Crystal, Space group, Theory, Magnetization M [μB per atom]
CaScSi, Pnma, DFT (r2SCAN), 0.3
lithium metathiogermanate, Cmc21, r²SCAN+rVV10, 0.0